## SnZrGeSi<sub>3</sub>N<sub>8</sub> [R3m]
r2SCAN results
calculated band gap: 1.41 eV

## GaInSc<sub>2</sub>N<sub>4</sub> [Pmm2], ε<sub>biax</sub> = +1% in the (001) plane
SCAN results
hole conductivity effective mass (directional harmonic mean): 0.613 m_0

## HfGe3Si2N8 [Pm]
PET-MAD-S 1.6 (machine-learned potential) results
lowest Γ-point phonon frequency excluding acoustic modes (imaginary reported as negative): 61.61 1/cm

## α′-FeCo, under an applied pressure of 7.5 GPa
PBE results
unit cell dimension a: 2.817 Å
mass per unit volume: 8.523 g/cm3
mean nearest-neighbour distance: 2.440 Å
average Co-site bond length (8 nearest neighbors): 2.440 Å
observed: FeCo (wairauite, Pm-3m) at ambient pressure: density = 8.23 g/cm³ (calculated from X-ray cell); FeCo (B2, Pm-3m) at ambient pressure: a = 2.85 Å (298 K)

## CrTaN<sub>2</sub> [Imm2], constrained to the TaNbN<sub>2</sub> lattice
vdW-DF-cx results
total magnetic moment per atom: 0.23 μB/atom

## α-GaN
PBE results
unit cell dimension a: 3.218 Å
c: 5.243 Å
mass per unit volume: 5.912 g/cm3
mean nearest-neighbour distance: 1.967 Å
minimum Ga–neighbor distance d<sub>min</sub>: 1.967 Å
observed: a = 3.189, c = 5.186 Å (hexagonal), density = 6.1 g/cm³ (298 K)

## 24R-SiC, ε<sub>biax</sub> = -1% in the (0001) plane
PBEsol results
hole conductivity effective mass (directional harmonic mean): 0.719 m_0
strain-induced change in total energy: 3.985 meV per atom
average in-plane stress (σ<sub>xx</sub> + σ<sub>yy</sub>)/2 (tensile > 0): -6.204 GPa
observed: unstrained SiC (alpha, wurtzite, P63mc): hole mass = 1 m_e (300 K)

## CrWO<sub>4</sub> [Cmmm], under uniaxial strain of +0.5% in the [001] direction
PBE results
unit cell dimension a: 6.559 Å
b-axis length: 6.790 Å
c: 2.894 Å
mass per unit volume: 7.724 g/cm3
mean nearest-neighbour distance: 1.958 Å
min. O–1NN distance: 1.929 Å